First-principles data

At the ωB97X-D3(BJ) level, an intermediate of the gas-phase ligand exchange Ir(acac)(cod) + Al(CH3)2Cl → Ir(cod)Cl + Al(acac)(CH3)2 (singlet, with both the old and the new bonds; acac: acetylacetonate, cod: 1,5-cyclooctadiene) shows a scissile Ir–O bond distance of 2.12 Å, an Ir–O Mayer BO (bond cleaved in the reaction) of 0.32, a scissile Al–Cl bond distance of 2.29 Å, an Al–Cl Mayer BO (bond cleaved in the reaction) of 0.68, a separation of the iridium and chlorine atoms between which the reaction forms a bond of 2.43 Å and a Mayer bond order (MBO) of the Ir–Cl bond created during the reaction of 0.42.